1. (001)-oriented ordered Sc0.5Al0.5N surface (I41/amd, No. 141), 6.3-Å-thick slab: MACE-MPA-0 (machine-learned potential) specific surface energy 1.3 J/m^2
2. Ru2GeSi (P21), (100) surface, 14.4 Å film: DFT-PBE specific surface energy 1.8 J/m^2